Computed values

Q: What does r²SCAN give for Sc2TaNbO8 (scandium tantalum niobium oxide) (Immm, No. 71) (keeping the Lu2TaNbO8 lattice)?
A: The average nearest-neighbor distance ⟨dNN⟩ is 2.036 Å and the average distance from the Sc site to its 6 nearest neighbors is 2.174 Å.

Q: What does GGA-PBEsol give for WNbCN (P4/mmm, No. 123)?
A: The enthalpy of formation is -0.4 eV atom⁻¹.